beta-iron disilicide was studied in AMSET without the carriers' screening of phonons (r2SCAN's bands fitted to HSE06's, with spin-orbit coupling), where its fraction of electron scattering due to polar phonons in the pure crystal at 900 K equals 88 %, its best-to-worst-axis S²σ ratio at 900 K from AMSET, at the electron concentration that maximizes the best-axis S²σ equals 1.3, its maximum n-type power factor along the best axis at 900 K (AMSET) equals 16.3 μW/(cm K²), its electron conductivity σn at 900 K (10¹⁹ electrons/cm³, AMSET) equals 2 S/cm and its AMSET carrier mobility at an n-type doping level of 10¹⁹ cm⁻³ and T = 900 K equals 1 cm²/Vs.

Be3PoTe2 (Imm2) was studied in r2SCAN+rVV10, where its formation energy equals -0.34 eV/atom.